DFT results

Within r²SCAN, a Zn atom (neighbours O at 1.97, 2.01, 2.06 and 2.08 Å; nearest metal Ga at 2.84 Å; 2.54 Å from the defect) at an O vacancy (charge +2; the missing O was bonded to 2 In and 2 Zn; nearest metals In at 2.4 Å, Zn at 2.4 Å, In at 2.4 Å, Zn at 2.5 Å and Zn at 3.2 Å) in amorphous InGaZnO4 quenched at 270 K/ps (remark: such values missed their lab check; a learned potential made the glass) is found to have a C_Q (e²qQ/h) of ⁶⁷Zn of -15.0 MHz and a quadrupolar asymmetry parameter η_Q of 0.79.